DFT results

Q: What does PBE give for RuNbO4 (P2_1/c, no. 14)?
A: The min. NN distance for Ru is 2.008 Å.